DFT results

## cubic yttrium oxide in Ia-3, no. 206, C–vacancy pair moving on the O sublattice, path: the lowest for long-range travel, charge -2
r2SCAN results
remark: a rival form or path lies close; a doubtful electronic state; not checked against measurements
lowest eigenvalue of the saddle-point elastic dipole tensor relative to the orientation-averaged ground state (positive for lattice expansion): -1.2 eV
middle principal value of the elastic dipole difference between the transition state and the orientational average of the ground state, positive for expansion: 3.1 eV
largest eigenvalue of ΔPij = Pij(saddle) − ⟨Pij(ground state)⟩ averaged over orientations (positive for lattice expansion): 13.1 eV

## MgO in Fm-3m, Ni migration by the interstitial mechanism, path: the lowest for long-range travel, charge +2
HSE06 results
remark: a rival form or path lies close; the supercell may bias an open shell's anisotropy; not checked against measurements
lowest eigenvalue of the saddle-point elastic dipole tensor relative to the orientation-averaged ground state (positive for lattice expansion): -17.3 eV
middle principal value of the elastic dipole difference between the transition state and the orientational average of the ground state, positive for expansion: 8.7 eV
largest eigenvalue of ΔPij = Pij(saddle) − ⟨Pij(ground state)⟩ averaged over orientations (positive for lattice expansion): 9.9 eV

## rutile germanium dioxide, S–vacancy pair moving on the O sublattice, path: the lowest for long-range travel, charge 0
HSE06 results
remark: a rival form or path lies close; not checked against measurements
lowest eigenvalue of the saddle-point elastic dipole tensor relative to the orientation-averaged ground state (positive for lattice expansion): 14.5 eV
middle principal value of the elastic dipole difference between the transition state and the orientational average of the ground state, positive for expansion: 20.7 eV
largest eigenvalue of ΔPij = Pij(saddle) − ⟨Pij(ground state)⟩ averaged over orientations (positive for lattice expansion): 28.9 eV

## theta-TaN in P-6m2, Zr migration by the vacancy mechanism, path: the lowest for long-range travel, on Ta's site, paired with a vacancy of Ta
r2SCAN results
remark: a rival form or path lies close; not checked against measurements
lowest eigenvalue of the saddle-point elastic dipole tensor relative to the orientation-averaged ground state (positive for lattice expansion): -0.9 eV
middle principal value of the elastic dipole difference between the transition state and the orientational average of the ground state, positive for expansion: 1.3 eV
largest eigenvalue of ΔPij = Pij(saddle) − ⟨Pij(ground state)⟩ averaged over orientations (positive for lattice expansion): 19.0 eV